First-principles data

When Si_Al at the 180° domain wall parallel to (21-30) in hexagonal wurtzite AlN (IDB* inversion boundary, one kink per 2½ unit cells, kink-migration step, biaxial strain of +4% ⊥ P, defect charge q = +1, one defect per 83 Å² of boundary) is calculated with r2SCAN+rVV10 (remark: not checked against measurements; uncorrected for its images' field, which can attract the wall), the energy barrier for the domain wall to step through the defect in the easier direction is 1.231 eV, the energy barrier for the domain wall to step through the defect in the harder direction is 1.233 eV, the overall energy barrier for the domain wall to pass the defect, easier direction is 1.284 eV and the highest overall energy barrier for domain-wall motion past the defect in the harder direction is 1.335 eV.
We ran r2SCAN+rVV10 on the band of the rock of CH3 bonded to C (mixed with the C-C stretch of CH3 bonded to C; the higher in wavenumber of 2 such; one mode per cell) at the reacting site after the step Si-H* + Hf(NEtMe)4 → Si-NEtMe* + HfH(NEtMe)3 on H-saturated Si(100)-2×1 (two H per dimer, one on each Si) (A_cell = 1.2 nm²) (remark: the product may have lower forms) and found that its relative weight of the specified vibration in the band is 32 %.
When the reaction Ti(CH3)Br3* → TiBr3* + CH3* on Al-terminated Al3Ti(110) is calculated with rev-vdW-DF2 (remark: this method puts whole depositions too far uphill; the program warned about an electronic state), the reaction energy E_rxn, non-interacting separate adsorbates is 0.28 eV.
We ran PBEsol on the band of the symmetric N-C stretch of CH3 bonded to N (mixed with the rock of CH3 bonded to N; 3 modes per cell) at the reacting site after the step N-H* + Hf(NMe2)4 → N-Hf(NMe2)3* + HNMe2 on NH2/H-terminated AlN(10-10) (one NH2 on each surface Al, one H on each surface N) (A_cell = 0.9 nm²) (remark: not checked against measurements; the product may have lower forms; rough, from few k-points) and found that its IR intensity per cell summed over both in-plane directions is 440 km/mol.
We ran r2SCAN+rVV10 on an α-PbO2-type (TiO2)_8 cell with Sc occupying 4 and Ta occupying 4 of the Ti positions (most stable configuration found, cell and ions fully relaxed, P2/c symmetry) (remark: not checked against measurements; the α-PbO2-type cell's phonons weren't tested) and found that its average bond length at the Sc sites is 2.106 angstrom, its effective CN of Sc atoms is 5.9, its average bond length at the Ta sites is 1.970 angstrom and its effective CN of Ta atoms is 5.5.
We ran B3LYP-D4/C-PCM with no outer waters on [AlBr(H2O)5]²⁺ in aqueous solution (S = 0 state in an octahedral environment) and found that its O–H bond length of the H with the most positive partial charge is 0.974 angstrom, its ZPE is 336.8 kJ/mol and its co-ordination number of the aluminum centre is 6.
We ran PBEsol on B at the Rh(111)/β-Si3N4(0001) coincidence interface (areal solute density 1/1.56 nm⁻², commensurate 25:3 surface cells, θ = 30°, ε(Si3N4) = 2%, 2%) (remark: not checked against measurements; an idealized interface, with no sites tried inside the Si3N4) and found that its solute binding energy at the most stable site relative to an interstitial site in bulk Rh, negative if bound is -0.86 eV.
When the fragmentation of MoH into molybdenum and hydrogen atoms in the vapor phase is calculated with B2GP-PLYP-D3(BJ)//ωB97X-D3(BJ) (remark: not checked against measurements), the bond dissociation energy at 0 K is 2.32 eV.